Calculated properties

At the r2SCAN level, the (001) surface of NdFe6Ga6 [Immm] shows a surface energy of 1.6 J/m².
At the r2SCAN+rVV10 level, orthorhombic AgInTeSe(102) [#24] shows a surface energy of 0.4 J/m².
At the r2SCAN level, the (111) surface of FePt6Zn [P4/mmm] shows a surface energy of 1.9 J/m².
At the r2SCAN level, rhombohedral Th₂CN(10-17) [#166] shows a surface energy of 1.2 J/m².
According to r2SCAN, tetragonal SrZnAsF(103) [#129] has a surface energy of 0.7 J/m².
According to r2SCAN, the (101) surface of Zr2Ti2C3 [C2/m] has a surface energy of 2.0 J/m².
At the r2SCAN level, tetragonal KAg₉Al₂(112) [#141] shows a surface energy of 0.8 J/m².
At the r2SCAN level, Magnéli phase tetravanadium heptoxide(120) shows a surface energy of 1.0 J/m².
According to r2SCAN, orthorhombic Y₂Ru(100) [#62] has a surface energy of 0.9 J/m².
According to r2SCAN, trigonal SrMg₂P₂(0001) [#164] has a surface energy of 0.8 J/m².
At the r2SCAN level, CsCl-type HfCo(110) shows a surface energy of 2.2 J/m².
According to r2SCAN+rVV10, tetragonal Gd₂IrHg(102) [#123] has a surface energy of 1.1 J/m².